Computed values

InCd2Mg6Se9 (space group P1, no. 1), temperature: 300, phases: crystal | r2SCAN | volume of the crystal at 300 K, by ab initio dynamics: 27.58 Å³ per atom